First-principles data

| Formula | Space group | System | Theory | Remark | Result |
|---|---|---|---|---|---|
| 4H-CSi | #186 | O at the C position neighboring O at an interstitial site, 4H polytype, charge +1, spin 1/2, on the hexagonal site of C, about Cs symmetry | r2SCAN on HSE06 geometries | this charge is never the stable one | sum of C atomic spin populations 0.20 electrons; sum of O atomic spin populations 0.12 electrons; sum of Si atomic spin populations 0.68 electrons |
| α-quartz O₂Si | #154 | C at the Si position neighboring a Si vacancy, charge -3, spin 1/2, about C1 symmetry | HSE06 hybrid DFT | HSE06, which gave the structure, may spread the hole too far | sum of C atomic spin populations 0.00 electrons; sum of O atomic spin populations 0.98 electrons; sum of Si atomic spin populations 0.02 electrons |
| monoclinic HfO₂ | #14 | C at the O position neighboring an O vacancy, charge +1, spin 1/2, on the O site with 4 Hf at a mean 2.20 Å and the O site with 3 Hf at a mean 2.08 Å, about C1 symmetry | r2SCAN on HSE06 geometries | this charge is never the stable one | sum of C atomic spin populations 0.68 electrons; sum of Hf atomic spin populations 0.10 electrons; sum of O atomic spin populations 0.22 electrons |
| Si | - | substitutional C dopant neighboring C at an interstitial site, charge -1, spin 1/2, about C2v symmetry | r2SCAN on HSE06 geometries | - | sum of C atomic spin populations 0.62 electrons; sum of Si atomic spin populations 0.38 electrons |
| monoclinic Ga₂O₃ | - | C at the O position neighboring an O vacancy, charge +1, spin 1/2, on the O site with 3 Ga at a mean 1.91 Å and the O site with 4 Ga at a mean 2.01 Å, about Cs symmetry | DD-PBE0 on HSE06 geometries | this charge is never the stable one | sum of C atomic spin populations 0.83 electrons; sum of Ga atomic spin populations 0.03 electrons; sum of O atomic spin populations 0.13 electrons |
| C | Fd-3m | Cl on C's site, charge +1, spin 1, about C2v symmetry | r2SCAN on HSE06 geometries | - | sum of C atomic spin populations 1.71 electrons; sum of Cl atomic spin populations 0.29 electrons |
| beta-N₄Si₃ | - | C at the N position, charge 0, spin 1/2, on the N site with 3 Si at a mean 1.73 Å, about C3h symmetry | PBEsol on HSE06 geometries | - | sum of C atomic spin populations 0.65 electrons; sum of N atomic spin populations 0.27 electrons; sum of Si atomic spin populations 0.07 electrons |